the reaction CH2OH* → CHOH* + H* on Ru(0001) precovered with 3.9 O per nm², 1.02 nm² cell by harmonic transition-state theory on RPBE//rev-vdW-DF2 → log10(kf/s⁻¹) at 200 °C 9.2, log10(kf/s⁻¹) at 300 °C 9.9, log10(kf/s⁻¹) at 400 °C 10.3, log10(k_rev/s⁻¹) at 300 °C, per site at unit coverages 7.9
H2* dissociation to 2 H* on Rh(211) pre-covered with 15.0 H atoms/nm², in-plane cell area 1.07 nm² by harmonic transition-state theory on r²SCAN+rVV10//rev-vdW-DF2 (remark: the same calculation in rev-vdW-DF2 missed its lab check on clean surfaces' barriers; a pose with a barely broken bond is lower; an adsorbed state may be short-lived; only a state on top of the layer, and a chemisorbed one may have been missed; it may split as it lands; getting through the layer probably has a higher barrier; the slab's lower magnetic state isn't used) → log10(kf/s⁻¹) at 200 °C 12.9, log10(kf/s⁻¹) at 300 °C 12.3, log10(kf/s⁻¹) at 400 °C 11.9